Computed values

With transition-state theory on rev-vdW-DF2//r²SCAN+rVV10 (no better than guessing on published processes), we obtain for the initial uptake of AlCl3 after the inhibitor (dimethylamino)trimethylsilane (100 Pa; a layer with a one-molecule gap in each cell wherever it stays) on bare Ru(0001) versus amorphous SiO2 with 4.1 OH per nm² (precursor at 10 Pa) (remark: this method missed its lab check on sticking probabilities; first steps on ideal surfaces, not a film's selectivity; one patch of a glass that a learned potential made; the reference surface relaxed to a lower form; the slab has a lower form; this approach missed its lab check on selectivity; uptake on Ru(0001) may be too high; uptake on SiO2 may be too high) a log10 of the uptake selectivity for Ru(0001) over SiO2 (ratio of rates) at 150 °C of 0.0 and a log10 of the uptake selectivity for Ru(0001) over SiO2 (ratio of rates) at 250 °C of 0.0.